DFT results

## rhombohedral BeCd2ZnS4 (R3m)
HSE results
calculated E_g^dir: 2.598 eV